Simulation summary

Task: estimate the HSE06 result for monoclinic RbLi3Te2 [C2/m, #12].
Answer: theoretical bandgap energy 3.21 eV